Computed values

Formula & Symmetry & Functional & P$_{s}$ [μC/cm²] \\
\hline
Mg5Mo6O15 & I-4m2 & r²SCAN, at 0 K, by one route & 0 \\